First-principles data

La4Pt2Pd2As3P [C2] was studied in DFT (PBEsol), where its energy of formation equals -1.31 eV per atom.

SrPdCoAl5 [Imm2] was studied in DFT (PBEsol), where its energy of formation equals -0.51 eV per atom.

AgLaPt2Al2 [P-3m1] was studied in hybrid DFT (HSE06), where its energy of formation equals -1.00 eV per atom.

Mg6SnSiNF [F-43m] was studied in optB88-vdW, where its energy of formation equals -0.82 eV per atom.